Computed values

1. Ge(100)-(2×1), with one SH and one H on each dimer, and every SH on the same side of the row, reaction S-H* + TiCl4 → S-TiCl3* + HCl (first ligand exchange), 1.28 nm² cell: RPBE//r2SCAN+rVV10 (remark: r2SCAN+rVV10 missed its lab check on barriers) transition-state energy relative to the adsorbed state 0.47 eV, TS energy vs. separated reactants 1.26 eV, activation energy of the reverse reaction starting from the adsorbed products 0.04 eV, effective energy barrier including the desorption step (largest climb from any state to any later state) 1.26 eV
2. hydroxylated α-cristobalite SiO₂(101) (single silanols, 4.9 OH/nm²), reaction O-Zr(MeCp)2(OMe)* + H2O → O-Zr(MeCp)2(OH)* + MeOH (co-reactant's ligand exchange; following O-H* + Zr(MeCp)2Me(OMe) → O-Zr(MeCp)2(OMe)* + CH4; the grafted Zr is bonded to one O of the surface), cell area 1.63 nm²: r2SCAN+rVV10 (remark: this method missed its lab check on barriers; a higher saddle may lie on the way) transition-state energy above the adsorbed reactants 0.77 eV, energy of the transition state with respect to the infinitely separated reactants 0.26 eV, Ea,rev (from adsorbed products) 0.69 eV
3. β-Si3N4(0001) with 6.0 Cl and 6.0 NH per nm², etch step (*N)2(*NH)SiCl + HF(g) → (*N)(*NH)SiClF + *NH (HF breaking the Si-N back bond (to *N)), 1.50 nm² cell: HSE06-D3(BJ)//r2SCAN+rVV10 with a CCSD(T) cluster correction (remark: r2SCAN+rVV10 missed its lab check on barriers; a higher saddle may lie on the way) intrinsic activation barrier (referenced to the adsorbed reactants) 1.95 eV, ETS (relative to separated reactants) 1.81 eV, energy barrier for the reverse reaction 1.60 eV
4. otherwise H-passivated Si(001)-2×1 surface, reaction GeCl4(g) → GeCl3* + Cl* (dissociative adsorption) at neighbouring atoms of two dimers in one row (bare Si and bare Si), 2.36 nm² supercell: r2SCAN+rVV10 (remark: this method missed its lab check on barriers; a lower path may exist) transition-state energy relative to the adsorbed state 0.17 eV, TS energy vs. separated reactants -0.20 eV, activation energy for the back reaction 3.09 eV, energetic span δE, max(Ej − Ei) with state j after state i 0.17 eV